Computed values

Within HSE06 on r2SCAN geometries, an O atom (bonded to 2 In and 1 Ga; 2.67 Å from the defect) at interstitial H (charge -1; as H on metal; nearest metals In at 1.9 Å, In at 1.9 Å, Ga at 3.2 Å, Ga at 3.2 Å and Zn at 3.3 Å) in low-density amorphous structure of InGaZnO<sub>4</sub> at 4.75 grams per cubic centimetre (remark: such values missed their lab check; a learned potential made the glass; usually not the lowest form at this charge; includes a lasting rearrangement of the glass) is found to have a quadrupole coupling C_Q of ¹⁷O of 4.19 MHz.